pristine cobalt (0001) substrate, surface Co atom (bonded to 9 Co, and to O of the adsorbate; 0.1 Å above the adsorbate-free surface's top heavy atom; one of 2 alike) beside the adsorbed product of the step H2O → OH* + H* (H2O dissociates at a bond to H), adsorption density 1.19 nm⁻² / RPBE ΔSCF on r²SCAN+rVV10 geometries (remark: the product may have lower forms; about the mean of a spin-split line) / binding energy offset of the cobalt 2p3/2 photoemission peak from the substrate's own peak: -0.14 eV